Simulation summary

An N atom (bonded to 2 C and Ti) of intact adsorbed Ti(NMe2)4 on clean Ru(0001) surface (0.99 nm⁻² coverage) was studied in r²SCAN on r²SCAN+rVV10 geometries (remark: the hole is probably overscreened in this small cell; a charge-transfer final state, so the main line may lie higher), where its final-state Bader charge of N, including the core-hole charge equals -1.18 e and its Bader electrons gained by the adsorbate upon core-hole creation (overestimates the charge transfer) equals 0.78.
Within HSE06, B20 RhSi [P213] (r2SCAN structure) is found to have a mean Fermi velocity vF of 3.71 ×10⁵ m/s.
Within PBEsol ΔSCF on r²SCAN+rVV10 geometries, a surface Ru atom (bonded to 6 Al and 4 Ru, and to Hf and I of the adsorbate; 0.1 Å above the adsorbate-free surface's top heavy atom; one of 2 alike) beside intact adsorbed HfI4 on bare RuAl(110) (coverage 1.00 per nm²) (remark: its lab check passed, but had no case like this; partly dissociated, with a bond stretched by over 18%; its calibration, in a metal, may not carry over) is found to have a Ru 3d5/2 BE (vs. EF, one-point calibration to experiment) of 279.03 eV.
the gas-phase dissociation FeCp(NH2)⁺ → FeCp + NH2⁺ was studied in ωB97M-V//ωB97X-D3(BJ) (remark: not checked against measurements; a structure keeps a stray imaginary mode; a ground state's spin is unsure), where its 0 K dissociation energy equals 7.38 eV.
Within HSE06 on r²SCAN geometries, an O atom (bonded to 1 In and 2 Ga; 3.63 Å from the defect) at an O vacancy holding one H (charge -1; as H on metal; the missing O was bonded to 2 Ga and 1 Zn; nearest metals Zn at 1.4 Å, Ga at 1.4 Å, Ga at 2.0 Å, Zn at 3.4 Å and Zn at 3.7 Å) in amorphous InGaZnO4 (cooled at 3 K/ps) (remark: such values missed their lab check; a learned potential made the glass; it may ionize in a larger cell; metals trap two of the electrons, and in HSE06 such forms are almost never as stable as charge +1) is found to have an electric quadrupole coupling constant C_Q of the O-17 nucleus of 5.44 MHz.
monolayer H-MoTe2 on a polar monolayer of CuInP2S6 (√3×√3 on 1×1 cells, rotated by 30°, the polar layer strained to fit, the polar layer's dipole away from H-MoTe2, which lies on its side without the Cu) was studied in HSE06 on r²SCAN+rVV10 geometries (remark: not checked against measurements), where its valence band maximum relative to the vacuum above (at Γ in the supercell's folded zone) equals -5.223 eV, its proportion of the valence-band-edge state localised in layer 1 from the bottom equals 0.00 %, its proportion of the valence-band-edge state localised in layer 2 from the bottom equals 100 %, its CBM at Γ of the folded supercell Brillouin zone, referenced to the top vacuum level equals -4.258 eV, its layer-resolved CBM weight (layer 1, numbered bottom to top) equals 96 % and its layer-resolved CBM weight (layer 2, numbered bottom to top) equals 4 %.
Within optB88-vdW//r²SCAN+rVV10, the reaction Mo(NtBu)2(NMe2)2 → Mo(NtBu)2(NMe2)* + NMe2* (Mo(NtBu)2(NMe2)2 = bis(tert-butylimido)bis(dimethylamido)molybdenum) at a full inhibitor layer of butanal (bound by butanal → C4H7O* + ½ H2; 4.0 per nm²), less one molecule per cell, on clean W(110) surface (1.48 nm² of surface per supercell) (remark: not checked against measurements; the inhibitors move aside, over an unknown barrier) is found to have an energy of the transition state with respect to the separated reactants of 0.66 eV, a surface reaction barrier starting from the adsorbed state of 1.93 eV, a change in transition-state energy due to the inhibitor (inhibited − uninhibited, most favorable site on each) of 5.45 eV and a ΔEr for forming the adsorbed products from the non-interacting reactants of -0.70 eV.
the reaction TaCp(CO)* → Ta(Cp)* + CO* on N-terminated ε-TaN(10-11) was studied in r²SCAN+rVV10//rev-vdW-DF2 (remark: the same calculation in rev-vdW-DF2 missed its lab check; an earlier saddle may be higher), where its barrier height from the adsorbed reactant to the transition state equals 1.56 eV.
A free-standing 0.49 nm thick (110) film of Co [Fm-3m] (4 atomic layers) was studied in RPBE on rescaled PBEsol geometries, where its highest atom-resolved magnetic moment equals 1.84 Bohr magnetons, its minimum local magnetic moment (negative if antiparallel to the largest) equals 1.67 Bohr magnetons and its net magnetic moment per 4-atom cell (sum of atomic moments) equals 7.02 Bohr magnetons.
Within r²SCAN+rVV10 with HSE06 band edges, tantalum in an interstitial position in 3R-MoS₂ (under the most favourable growth conditions for the dopant, Δμ_Ta = -0.97 eV relative to the elemental phase) (remark: a lower state may be missing; an unsure finite-size correction; not checked against measurements) is found to have an E_f(q = +4, EF = E_VBM) of 2.73 eV and an E_f(q = +3, EF = E_VBM) of 1.89 eV.
Within scalar-relativistic r²SCAN, an isolated system of one neutral hydrogen atom and one neutral oxygen atom (lowest state identified, negative values mean the oxygen end is negative) is found to have a permanent dipole moment (PDM) at R = 0.6 Å of -1.42 D, a permanent dipole moment (PDM) at R = 0.7 Å of -1.48 D and a permanent dipole moment (PDM) at R = 0.8 Å of -1.54 D.
Within HSE06 ΔSCF on r²SCAN geometries, an In atom (neighbours O at 2.11, 2.13, 2.15, 2.22 and 2.27 Å; H at 1.82 Å; nearest metal Zn at 3.17 Å; 1.82 Å from the defect) at interstitial H (charge -1; as H on metal; nearest metals In at 1.8 Å, In at 2.1 Å, Zn at 2.2 Å, Zn at 2.8 Å and Ga at 3.0 Å) in amorphous In-Ga-Zn oxide (In:Ga:Zn = 4:1:1) (remark: not checked against measurements; a learned potential made the glass; the structure isn't a minimum in HSE06; usually not the lowest form at this charge; without the cell's charged background, about 0.2 eV higher per unit of positive charge) is found to have a ΔBE(In 3d) relative to the In mean in the defect-free film of -0.45 eV.
Within PBE0-D3(BJ) on r²SCAN+rVV10 geometries, the reaction Si-O + NH3 → Si-NH2 + H-O of one molecule with one Si-O bond in amorphous SiOCN network in which 11% of the atoms are hydrogen (simulation cell Si₄₀O₄₀N₁₈C₁₀H₁₄) (attack on Si bonded to 4 O, cleaving one typical 1.64 Å bond to O that bridges 2 Si at 114°) (remark: the glass is a bond-switching model; the search may have missed a lower form) is found to have a theoretical Eg (Γ point, TS) of 6.69 eV.
Within r²SCAN+rVV10//rev-vdW-DF2, the dissociation of adsorbed CH₃C(CH₂)CH₃ into adsorbed CH₃C(CH₂)CH₂ and H on Mo(111) (remark: not checked against measurements) is found to have a reaction energy E_rxn, non-interacting separate adsorbates of -0.46 eV.
gaseous V(SiMe3)4 was studied in PBE0-D3(BJ), where its dipole moment μ equals 2.85 D, its highest occupied molecular orbital eigenvalue, ε_HOMO equals -4.88 eV, its theoretical HOMO–LUMO gap equals 2.70 eV, its zero-point vibrational energy (ZPVE) equals 1163.3 kJ/mol, its S° at T = 298 K equals 864 J/(mol K) and its strongest IR band position (harmonic) equals 833 cm^-1.
Within r²SCAN+rVV10, a 2-atom Re cluster on Si(111), with one H on each top Si atom (lowest form found, including any reaction with the surface) (remark: it reacts with the surface, and a lower structure may well be missing) is found to have a minimum Re-Re interatomic distance in the cluster of 2.24 angstrom, a shortest distance to a surface H atom of 1.67 angstrom, a Σm_Hirshfeld over the cluster atoms (spin only) of 1.2 Bohr magnetons and a cluster/support interaction energy with the isolated cluster kept at its adsorbed geometry (positive for attraction) of 6.60 eV.